Computed values

Formula	Symmetry	Theory	Remark	Bulk over shear modulus	Longitudinal sound speed [km/s]	Transverse sound speed [km/s]	Mean sound speed [km/s]	Debye temperature [K]	Minimum lattice thermal conductivity [W/(m K)]
K2ReI6	P21/c	r2SCAN+rVV10	-	2.62	2.09	1.05	1.18	104	0.21
SnSbBS4	P21, no. 4	r2SCAN+rVV10	-	1.65	3.14	1.82	2.01	210	0.46
Ti5Ge2Bi	I4/mcm, no. 140	r²SCAN	metallic, and in good metals electrons carry most of the heat	1.75	5.59	3.19	3.54	407	0.99
Mg2IrAu	I4/mmm, no. 139	r²SCAN	metallic, and in good metals electrons carry most of the heat	2.17	4.24	2.27	2.53	300	0.78
MnNbSe4	C2/m, no. 12	r2SCAN+rVV10	metallic, and in good metals electrons carry most of the heat	1.69	3.33	1.92	2.13	225	0.50
Ag3AlTe4	I-42m, no. 121	r2SCAN+rVV10	metallic, and in good metals electrons carry most of the heat	8.68	3.12	0.99	1.12	107	0.29
diphosphorus trisulfide	Pmn21, no. 31	r2SCAN+rVV10	-	2.20	3.72	1.98	2.21	226	0.50
PtGeS4	P2/m, no. 10	r2SCAN+rVV10	-	1.47	3.94	2.35	2.60	288	0.66